{"formula": "Ba2Ni2Si", "sg": "R-3m", "xc": "r2SCAN+rVV10", "layer thickness z_max − z_min from atomic coordinates [Å]": 5.16, "relaxation strain of the exfoliated layer [%]": 0.4, "repeat distance per layer in the bulk [Å]": 9.22, "shortest interatomic distance between layers [Å]": 3.99}